DFT results

Mn at the symmetric Σ11 (113)[11̄0] tilt GB in face-centered cubic Rh, sitting substitutionally on Rh positions, solute excess counted as 8.35 solute atoms per nm² / LDA + Landauer transport (remark: the same calculation in r2SCAN missed its lab check on pure metals' clean boundaries; what a magnetic solute adds depends strongly on the functional; may not be converged) / RA_doped − RA_clean 0.203 fΩ m² / resistance-area product 0.404 fΩ m² / ⟨R⟩, average electron reflection probability 48.7 % / Landauer conductance per unit area 1.205 ×10¹⁵ S/m²
F at the Σ9 (114)[1-10] symmetric tilt grain boundary in bcc Mo, interstitial, 2.37 solute atoms per nm² / LAK + Landauer transport (remark: the same calculation in r2SCAN missed its lab check on pure metals' clean boundaries) / RA_doped − RA_clean 0.115 fΩ m² / resistance-area product 1.07 fΩ m² / ⟨R⟩, average electron reflection probability 55.9 % / Landauer conductance per unit area 0.5221 ×10¹⁵ S/m²
C at the asymmetric 52.2° grain boundary (3 -4 0)/(2 -11 10) (Σ75) in CsCl-type NiAl, lowest arrangement found, 4.88 solute atoms per nm² / r2SCAN + Landauer transport (remark: this method missed its lab check on pure metals' clean boundaries; the solute changed the boundary's structure; a lower structure may exist; may not be converged) / RA_doped − RA_clean 0.26 fΩ m² / resistance-area product 0.983 fΩ m² / mean electron reflection probability for incidence from the (3 4̄ 0) grain 50.1 % / mean electron reflection probability for incidence from the (2 1̄1 10) grain 50.5 % / Landauer conductance per unit area 0.5120 ×10¹⁵ S/m²
CsCl-type RuAl bicrystal with Zn-for-Al substitution at its Σ5 (310)[001] symmetric tilt boundary, 3.55 solutes per nm² of boundary / PBEsol + Landauer transport (remark: the same calculation in r2SCAN missed its lab check on pure metals' clean boundaries; may not be converged) / RA_doped − RA_clean 0.1 fΩ m² / resistance-area product 2.34 fΩ m² / ⟨R⟩, average electron reflection probability 75.5 % / Landauer conductance per unit area 0.3221 ×10¹⁵ S/m²